Calculated properties

We ran DFT-r2SCAN on PtPdSi2 in Cc and found that its electronic DOS in a window of about ±0.4 eV centered on the Fermi energy is 0.243 states/eV per atom.
When Fe7Co4Ni3 in P4/mmm (at 4 GPa) is calculated with DFT-PBEsol, the electronic DOS in a window of about ±0.4 eV centered on the Fermi energy is 1.055 states/eV per atom, the spin polarisation near the Fermi level is -67.16 % and the maximum site-projected spin moment is 2.694 Bohr magnetons.
When Ta<sub>8</sub>N<sub>5</sub> in P4/mmm is calculated with DFT (LDA), the electronic DOS in a window of about ±0.4 eV centered on the Fermi energy is 0.529 states/eV per atom.
We ran PBE+D3(BJ) on RuTa<sub>4</sub>S<sub>8</sub> in P-3m1 (biaxially strained by +1.5% in the (0001) plane) and found that its electronic DOS in a window of about ±0.4 eV centered on the Fermi energy is 0.479 states/eV per atom, its E<sub>strain</sub> is 6.405 meV atom⁻¹ and its average in-plane normal stress (+ tensile, − compressive) is 4.111 GPa.
When Mo<sub>2</sub>WNbS<sub>8</sub> in Cm (uniaxially strained by -2.4% along [010]) is calculated with GFN1-xTB (tight binding) (remark: doubtful: the average over energy may be far from the value at the Fermi level itself, and can even change the other way), the electronic DOS in a window of about ±0.4 eV centered on the Fermi energy is 0.360 states/eV per atom.
When Pb<sub>5</sub>Ge<sub>7</sub> in Cm (constrained to the Sn<sub>5</sub>Ge<sub>7</sub> lattice) is calculated with DFT-r2SCAN, the electronic DOS in a window of about ±0.4 eV centered on the Fermi energy is 0.386 states/eV per atom.
When Mo<sub>2</sub>Zr<sub>3</sub>HfN<sub>6</sub> in P-3m1 is calculated with DFT (LDA), the electronic DOS in a window of about ±0.4 eV centered on the Fermi energy is 0.420 states/eV per atom.
We ran DFT-PBEsol on W<sub>3</sub>ZrHf<sub>4</sub>C<sub>8</sub> in Cm (+2.4% biaxial strain parallel to (001), zero out-of-plane strain) and found that its electronic DOS in a window of about ±0.4 eV centered on the Fermi energy is 0.271 states/eV per atom and its average in-plane normal stress (+ tensile, − compressive) is 15.55 GPa.